Fe6NiPdPt2 (P4mm); LDA; mean density of states in a window of roughly ±0.4 eV centred on EF: 1.091 states/eV per atom; spin polarization ratio near the Fermi energy: -43.31 %; maximum local spin moment: 2.824 μ_B
Al3Co2PdZr3 (P-62m), (10-10) face, 12.0 Å film; r²SCAN; calculated Eg: 0.00 eV
SnTe2Y3 (Immm), I-for-Te substitution, 25% I; GGA-PBEsol; mean density of states in a window of roughly ±0.4 eV centred on EF: 0.441 states/eV per atom
CoCu2Ru (P4/mmm); HSE (remark: doubtful: it includes the strain energy of another functional's geometry); heat of formation: 0.21 eV atom⁻¹
F5NaORb2Zr (I4mm), neutral Na-on-Rb antisite, 30-atom cell; r²SCAN; calculated largest energy gap near the Fermi level: 5.560 eV; calculated gap between the highest occupied and lowest unoccupied levels: 5.560 eV
MoIr3 (P63/mmc), Co substituting for Ir, 1 in 18; r²SCAN; a: 5.483 Å; cell length c: 4.374 Å; average nearest-neighbor distance at the 12-coordinate dopant site: 2.696 Å; relative change in mean atomic volume: -1.008 %
IO2Ta (Cmcm), two-dimensional crystal, 1 layer; r2SCAN+D3(BJ); electron affinity (EA): 4.80 eV
AuCa4Mg (F-43m), Al-for-Mg substitution, 1 in 4; MACE-MPA-0 (machine-learned potential); substitution energy E_sub: -0.24 eV
ordered Hf0.5Ti1.5NbC3 (C2/m); HSE; mean density of states in a window of roughly ±0.4 eV centred on EF: 0.217 states/eV per atom
OSbYZn (P4/nmm), (100) face, 8.1 Å film; GGA-PBEsol; VBM depth below vacuum: 3.04 eV
copper germanium selenide (Cmc2_1), (100) face, 11.7 Å film; SevenNet-0 (machine-learned potential); specific surface energy: 0.19 J/m^2
CuSiY (P6_3/mmc), (11-20) face, 6.1 Å film; LDA; mean density of states in a window of roughly ±0.2 eV centred on EF: 0.865 states/eV per atom
AsSbSr3 (Pmmn), (100) face, 9.5 Å film; GGA-PBEsol; electron affinity (EA): 2.67 eV
CaInMg (Pnma); GGA-PBEsol; softest optical mode frequency at q = 0 (negative if unstable): 42.08 cm⁻¹
Al2AuCa (Cmcm), (001) face, 10.5 Å film; HSE; electron work function: 4.16 eV
LiMgPdSn-type CoFeMnSi; GGA-PBEsol; calculated Eg: 0.00 eV